## Ru(0001), with a full layer of H in fcc hollows, C atom (in C8H22N2Si; bonded to N and 3 C; C-N 1.48 Å, C-C 1.53 Å) of reacted SiH2(NHtBu)2 (turned into C8H23N2Si (with H from the slab, on Ru)), coverage 0.63 per nm²
r2SCAN ΔSCF on r2SCAN+rVV10 geometries results
remark: not checked against measurements; other products may be lower; the hole is probably overscreened in this small cell; a charge-transfer final state, so the main line may lie higher
core-level C 1s binding-energy shift (relative to C bonded to N and 3 C in gaseous SiH2(NHtBu)2, after adding the adsorbate-free surface's work function): 0.22 eV
final-state (screening) part of the C 1s shift (relative to C bonded to N and 3 C in gaseous SiH2(NHtBu)2, after adding the adsorbate-free surface's work function): -1.43 eV

## hexagonal La2O3 [P-3m1], Y on La's site, charge +1, spin 1/2, about C1 symmetry, nucleus: O with 5 La at 2.77 to 2.85 Å, 1 Y at 2.92 Å and 6 O at 2.96 to 3.14 Å, with the most spin
HSE results
PAW-sphere p spin population of the atom: 0.669 electrons

## anatase TiO2 [I41/amd, no. 141], Co atom occupying a Ti lattice site, net magnetization 1 μB (q = 0), 2 μB (q = -1), metastable geometry for q = -1
HISS results
remark: the same atoms are lower as another defect; a lower electronic state was found
configuration coordinate displacement ΔQ for the 0/-1 transition: 1.70 amu^½ Å
ΔR_max between charge states 0 and -1: 0.17 Å

## gaseous TiCl3(Me-amd), name: trichloro(N,N'-dimethylacetamidinato)titanium
ωB97X-D3(BJ) results
stockholder (Hirshfeld) charge on Ti: 0.43 e
lowest Hirshfeld partial charge on any Cl atom: -0.20 e
most positive Hirshfeld charge on a single Cl atom: -0.15 e
q_Hirsh(N,N'-dimethylacetamidinate): 0.10 e

## bare Cu(100) substrate, ordered monolayer of the phosphonic acid C11H23O3P (R-PO(OH)2 → RPO3H* + ½ H2, R = undec-10-enyl), coverage 3.94 molecules nm⁻², 1 per surface cell
rev-vdW-DF2 results
remark: this kind of calculation missed its lab check
monolayer height, measured from the uncoated surface's highest atom to the molecules' highest atom with H omitted: 13.1 Å

## inner-sphere complexation of [FeI(H2O)5]²⁺ with I⁻ in water to give [FeI2(H2O)4]⁺ and H2O
ωB97M-V/SMD//B3LYP-D4 with 12 explicit outer waters results
remark: this method missed its lab check; the method's mean absolute error on like measurements is 2.5 log units
log K for binding at 25 °C: -4.8
standard reaction Gibbs energy at 25 °C: 27.3 kJ/mol

## β-Si3N4(0001) with 6.0 NH2 and 6.0 NH per nm², etch step (*N)2SiF2 + HCl(g) + NH3(g) → (*N)SiClF2 + *NH + NH3(g) (HCl breaking the Si-N back bond, with NH3 as the proton's relay; once the site has reacted with 1 HF; the site also has a dative bond to *NH2), 1.50 nm² cell
HSE06-D3(BJ)//r2SCAN+rVV10 results
remark: not checked against measurements; a proton is already shared or passed in the adsorbed state
co-adsorption energy of the two reactant molecules (negative if bound): -1.66 eV

## amorphous 1:1:4 indium-gallium-zinc oxide, O atom (bonded to 1 In and 3 Zn; 2.94 Å from the defect) at an O vacancy (charge 0; the missing O was bonded to 1 Ga and 2 Zn; nearest metals Ga at 1.5 Å, Zn at 1.7 Å, Zn at 2.2 Å, Zn at 3.1 Å and Zn at 3.2 Å)
HSE06 on r2SCAN geometries results
remark: such values missed their lab check; a learned potential made the glass
¹⁷O quadrupolar coupling constant C_Q: -2.09 MHz

## Ni [Fm-3m], free-standing 1.84 nm thick (110) film, 15 atomic layers
r2SCAN on rescaled PBEsol geometries results
remark: this method missed its lab check on elements' work functions
workfunction ϕ: 4.28 eV

## HfO2 [Pca21], La on Hf's site next to Ta on Hf's site, charge -3, spin 1/2, about C1 symmetry
r2SCAN on HSE06 geometries results
remark: the electron may be partly the host's own
net spin magnetization summed over all Hf sites: 0.20 electrons
net spin magnetization summed over all La sites: 0.00 electrons
net spin magnetization summed over all O sites: 0.28 electrons
net spin magnetization summed over all Ta sites: 0.53 electrons

## regular Si atom (as a self-trapping site) near the interface of amorphous HfO2 on amorphous SiO2, 4-coordinated site (all O) in amorphous SiO2, 2.9 Å away from interface 1
HSE results
remark: one site in one model; one charge is only metastable; a nearby site is lower; not converged with the cell's size; this method missed its lab check
(-1/-2) charge transition level above the VBM of amorphous SiO2: 6.48 eV
thermodynamic transition level (-1/-2), energy below the conduction band minimum of amorphous SiO2: 0.99 eV

## amorphous In-Ga-Zn oxide (In:Ga:Zn = 3:2:1), In atom (with a share of the trapped electrons; neighbours O at 2.11, 2.18 and 2.21 Å; nearest metal In at 2.88 Å; 1.95 Å from the defect) at an O vacancy holding one H (charge -1; as H on metal; the missing O was bonded to 3 In; nearest metals In at 1.9 Å, In at 2.0 Å, In at 2.4 Å, In at 3.0 Å and Ga at 3.5 Å)
r²SCAN results
remark: such values missed their lab check, which had only other elements; a learned potential made the glass; metals trap two of the electrons, and in HSE06 such forms are almost never as stable as charge +1
¹¹⁵In quadrupole coupling C_Q (eQV_zz/h): 323 MHz
quadrupole asymmetry parameter η: 0.39

## In-Zn-O in the amorphous phase (In:Zn at. ratio 2:1), O atom (bonded to 4 In; 3.92 Å from the defect) at an O vacancy holding one H (charge -1; as H on metal; the missing O was bonded to 2 In and 1 Zn; nearest metals In at 1.4 Å, In at 2.0 Å, Zn at 3.1 Å, Zn at 3.2 Å and In at 3.7 Å)
HSE06 on r2SCAN geometries results
remark: such values missed their lab check; a learned potential made the glass; metals trap two of the electrons, and in HSE06 such forms are almost never as stable as charge +1; includes a lasting rearrangement of the glass
¹⁷O quadrupolar coupling constant C_Q: 1.38 MHz

## wurtzite Al0.67Sc0.33N(0001) capacitor with short-circuited Mo(110) electrodes, 8 cation planes thick, ordered alloy with zigzag chains of the rarer cation, bcc Mo strained to fit the film, single domain, with Y in place of all the outermost cations at its top interface
RPBE on r2SCAN+rVV10 geometries results
remark: not checked against measurements; an interface reacted; carriers spilled into the film in r2SCAN+rVV10, so barriers and fields reflect a pinned band edge, not the interface; such voltages were far off in lab checks, mostly with the wrong sign
built-in voltage V_bi (top minus bottom electron barrier, D = 0): -0.55 V

## first transition state in the aqueous cleavage of the Si-N bond of Si(NH2)F2-NHSiH3 (a cluster model of silicon nitride) by F⁻ with NH4⁺, 3 further explicit waters, etchant at 1 mol/L, its parts already together, associative path; at this point: Si-F forms
B3LYP-D4/C-PCM results
remark: the vibrations don't confirm a saddle
Si–N distance to the leaving group: 1.690 Å
magnitude of the unstable-mode frequency: 15 1/cm
internuclear distance of the nascent Si–F bond: 2.754 Å
∠(forming bond, bond to LG): 77 deg

## ScF3 bulk [Pm-3m], etch reaction ScF3(s) + N2H4(g) → ScF3(N2H4)(g)
HSE06-D3(BJ)//r2SCAN+rVV10 results
remark: only r2SCAN+rVV10 has a lab check's verdict
overall reaction energy per atom removed: 2.20 eV